Calculated properties

compound & symmetry & system & theory & hole conductivity effective mass (directional harmonic mean) [m₀] & elastic strain energy [meV per atom] & ⟨σ$_{∥}$⟩ (tension positive) [GPa] & experiment \\
\hline
zinc-blende InP & F-43m & +1.5% biaxial strain in the (001) plane, other dimensions held & DFT-PBEsol & 0.080 & 5.004 & 2.063 & unstrained InP (F-43m): hole mass 0.6 m_e (300 K) \\